## Sc2GaN3 in P4/mmm, on the lattice of Sc2AlN3
PET-MAD-S 1.6 (machine-learned potential) results
G<sub>H</sub>: 168.0 GPa
Young's modulus E in the Hill approximation: 408.6 GPa
elastic stiffness coefficient c<sub>11</sub>: 473.3 GPa
elastic stiffness coefficient c<sub>12</sub>: 95.16 GPa
elastic stiffness coefficient c<sub>13</sub>: 142.6 GPa
elastic stiffness coefficient c<sub>33</sub>: 450.1 GPa

## BiSbSe<sub>3</sub> in #160
PBEsol+D3 results
G<sub>H</sub>: 30.75 GPa
Young's modulus E in the Hill approximation: 77.11 GPa
elastic stiffness coefficient c<sub>11</sub>: 102.2 GPa
elastic stiffness coefficient c<sub>12</sub>: 28.33 GPa
elastic stiffness coefficient c<sub>13</sub>: 36.81 GPa
elastic stiffness coefficient c<sub>33</sub>: 67.16 GPa

## IrCo2 in C2/c
MACE-MPA-0 (machine-learned potential) results
G<sub>H</sub>: 123.6 GPa
Young's modulus E in the Hill approximation: 316.2 GPa

## B1 lanthanum monoarsenide
r2SCAN results
G<sub>H</sub>: 44.07 GPa
Young's modulus E in the Hill approximation: 109.2 GPa
elastic stiffness coefficient c<sub>11</sub>: 158.4 GPa
elastic stiffness coefficient c<sub>12</sub>: 25.47 GPa
elastic stiffness coefficient c<sub>44</sub>: 33.27 GPa
Hill-averaged Poisson ratio: 0.239

## WMo2Si6 in C222
PET-MAD-S 1.6 (machine-learned potential) results
G<sub>H</sub>: 139.2 GPa
Young's modulus E in the Hill approximation: 334.6 GPa
Hill-averaged Poisson ratio: 0.202
polycrystalline longitudinal elastic wave velocity v<sub>l</sub>: 7.014 km/s
polycrystalline transverse sound velocity: 4.288 km/s
θ<sub>D</sub> from the mean sound velocity: 595.6 K

## HgZnSe<sub>2</sub> in #160
PBE results
remark: doubtful
G<sub>H</sub>: 17.87 GPa
Young's modulus E in the Hill approximation: 47.74 GPa
elastic stiffness coefficient c<sub>11</sub>: 73.06 GPa
elastic stiffness coefficient c<sub>12</sub>: 35.36 GPa
elastic stiffness coefficient c<sub>13</sub>: 32.82 GPa
elastic stiffness coefficient c<sub>33</sub>: 90.06 GPa

## ZrAlN2 in P-3m1
PET-OMat-S (machine-learned potential) results
G<sub>H</sub>: 146.0 GPa
Young's modulus E in the Hill approximation: 359.3 GPa
elastic stiffness coefficient c<sub>11</sub>: 451.3 GPa
elastic stiffness coefficient c<sub>12</sub>: 98.21 GPa
elastic stiffness coefficient c<sub>13</sub>: 63.79 GPa
elastic stiffness coefficient c<sub>33</sub>: 665.5 GPa

## Li3CoF6 in R-3
PET-OMat-S (machine-learned potential) results
G<sub>H</sub>: 22.06 GPa
Young's modulus E in the Hill approximation: 57.79 GPa
elastic stiffness coefficient c<sub>11</sub>: 86.36 GPa
elastic stiffness coefficient c<sub>12</sub>: 41.49 GPa
elastic stiffness coefficient c<sub>13</sub>: 32.75 GPa
elastic stiffness coefficient c<sub>33</sub>: 73.23 GPa

## Mn4Ni3Pd in Im-3m
MACE-MPA-0 (machine-learned potential) results
G<sub>H</sub>: 60.49 GPa
Young's modulus E in the Hill approximation: 161.5 GPa
highest Gamma-point phonon wavenumber of the calculated cell: 282.1 1/cm
Hill-averaged Poisson ratio: 0.335

## LiIn<sub>3</sub> in #221, on the lattice of YIn3
PW91 results
G<sub>H</sub>: 7.09 GPa
Young's modulus E in the Hill approximation: 19.45 GPa
elastic stiffness coefficient c<sub>11</sub>: 36.62 GPa
elastic stiffness coefficient c<sub>12</sub>: 19.59 GPa
elastic stiffness coefficient c<sub>44</sub>: 6.27 GPa
Hill-averaged Poisson ratio: 0.372

## Mg2CdZn3O6 in Cm
MACE-MPA-0+D3(BJ) (machine-learned potential) results
G<sub>H</sub>: 34.19 GPa
Young's modulus E in the Hill approximation: 93.80 GPa
Hill-averaged Poisson ratio: 0.372
polycrystalline longitudinal elastic wave velocity v<sub>l</sub>: 5.821 km/s
polycrystalline transverse sound velocity: 2.631 km/s
θ<sub>D</sub> from the mean sound velocity: 378.6 K

## CdTiO<sub>2</sub>Se in #123
MACE-MPA-0 (machine-learned potential) results
G<sub>H</sub>: 49.31 GPa
Young's modulus E in the Hill approximation: 126.4 GPa
elastic stiffness coefficient c<sub>11</sub>: 326.2 GPa
elastic stiffness coefficient c<sub>12</sub>: 90.32 GPa
elastic stiffness coefficient c<sub>13</sub>: 28.68 GPa
elastic stiffness coefficient c<sub>33</sub>: 95.20 GPa

## Al<sub>2</sub>PAs in #8
PET-OMat-S (machine-learned potential) results
G<sub>H</sub>: 42.81 GPa
Young's modulus E in the Hill approximation: 107.7 GPa

## GaAl<sub>4</sub>As<sub>5</sub> in #82
GFN1-xTB (tight binding) results
G<sub>H</sub>: 28.27 GPa
Young's modulus E in the Hill approximation: 74.00 GPa

## HfTiSe<sub>4</sub> in #7
PBEsol results
G<sub>H</sub>: 29.17 GPa
Young's modulus E in the Hill approximation: 75.92 GPa
Hill-averaged Poisson ratio: 0.301
polycrystalline longitudinal elastic wave velocity v<sub>l</sub>: 3.887 km/s
polycrystalline transverse sound velocity: 2.073 km/s

## In<sub>3</sub>P<sub>2</sub>As in #119
r2SCAN results
G<sub>H</sub>: 32.64 GPa
Young's modulus E in the Hill approximation: 83.81 GPa
elastic stiffness coefficient c<sub>11</sub>: 115.2 GPa
elastic stiffness coefficient c<sub>12</sub>: 27.61 GPa
elastic stiffness coefficient c<sub>13</sub>: 50.66 GPa